Simulation summary

mBEEF gives cubic Cr2AgS4 (space group Fd-3m) (up-up-down-down spin configuration) a magnetic moment of 0.00 μ_B/atom. r²SCAN gives rhombohedral AlB3Sb4 (space group R3m) a ΔEf of 0.33 eV per atom.